[r2SCAN ΔSCF on r2SCAN+rVV10 geometries] Si(111), with one H on each top Si atom, Xe atom (no bond to the surface) of reacted XeF2 (split into Xe (with no bond to the surface), F (on Si) and HF (with H from the slab, with no bond to the surface)), coverage 0.87 per nm² (remark: not checked against measurements; other products may be lower): Xe 3d5/2 chemical shift referenced to the xenon atom bonded to 2 F in the free XeF2 molecule = -4.47 eV, Xe 3d5/2 BE shift, initial-state part (reference: Xe bonded to 2 F in gas-phase XeF2) = -3.48 eV, screening contribution to the Xe 3d5/2 binding energy shift with respect to Xe bound to 2 F atoms in gaseous XeF2 = -0.99 eV